First-principles data

At the r2SCAN+rVV10 level, a neutral gallium monovacancy in GaAlO3 in R3c (supercell of 40 atoms) shows a total spin magnetic moment of the cell of 3 Bohr magnetons and a highest spin moment of any atom of 0.476 Bohr magnetons.

According to SCAN, a bismuth atom occupying a tin lattice site in Mg2SnSe3 in Immm (1 out of 5) (remark: doubtful) has a total spin magnetic moment of the cell of 0.325 Bohr magnetons and a highest spin moment of any atom of 0.124 Bohr magnetons.

According to PBE+D3(BJ), a neutral indium monovacancy (site 2 of 4) in In4Se3S in P3m1 (supercell of 32 atoms) (remark: doubtful: the moment doesn't fit the electron count, so bands are partly filled on this k-mesh) has a total spin magnetic moment of the cell of 0.555 Bohr magnetons and a highest spin moment of any atom of 0.028 Bohr magnetons.

According to LDA, a selenium atom occupying a sulfur lattice site in MnS in R-3m (1 out of 14) has a total spin magnetic moment of the cell of 0.000 Bohr magnetons and a highest spin moment of any atom of 4.372 Bohr magnetons.

According to PBEsol, a neutral cadmium monovacancy in wurtzite CdO ((0001)-oriented, in-plane biaxial strain of -1%, supercell size 36 atoms) (remark: doubtful: the moment doesn't fit the electron count, so bands are partly filled on this k-mesh) has a total spin magnetic moment of the cell of 1.832 Bohr magnetons and a highest spin moment of any atom of 0.238 Bohr magnetons.

At the RPBE level, Sb substituting for S in a sheet of In2SeS (25% Sb) shows a total spin magnetic moment of the cell of 0.990 Bohr magnetons and a highest spin moment of any atom of 0.153 Bohr magnetons.

According to PBEsol, neutral copper at an interstitial site in LiCl in R-3m ((111)-oriented, in-plane biaxial strain of +1%, supercell size 32 atoms) has a total spin magnetic moment of the cell of 0.999 Bohr magnetons and a highest spin moment of any atom of 0.221 Bohr magnetons.

At the LDA level, a neutral arsenic monovacancy (site 1 of 2) in Ga5P2As3 in Cm (supercell of 30 atoms) (remark: doubtful: the moment doesn't fit the electron count, so bands are partly filled on this k-mesh) shows a total spin magnetic moment of the cell of 0.705 Bohr magnetons and a highest spin moment of any atom of 0.087 Bohr magnetons.

At the LDA level, a lead atom occupying a scandium lattice site in ScIn2AlO6 in R3 (1 out of 4) (remark: doubtful) shows a total spin magnetic moment of the cell of 0.926 Bohr magnetons.

At the PBEsol level, a silicon atom occupying a boron lattice site in K3B2Ta3O12 in P-62m (1 out of 4) (remark: doubtful) shows a total spin magnetic moment of the cell of 0.418 Bohr magnetons and a highest spin moment of any atom of 0.024 Bohr magnetons.

At the LDA level, an indium atom occupying a germanium lattice site in GeSiC2 in P-4m2 (1 out of 8) (remark: doubtful) shows a total spin magnetic moment of the cell of 0.373 Bohr magnetons and a highest spin moment of any atom of 0.049 Bohr magnetons.

At the LAK level, Bi substituting for Sn in ZrSnSe4 in P-3m1 (1 in 4) (remark: doubtful: the moment doesn't fit the electron count, so bands are partly filled on this k-mesh) shows a total spin magnetic moment of the cell of 0.556 Bohr magnetons and a highest spin moment of any atom of 0.055 Bohr magnetons.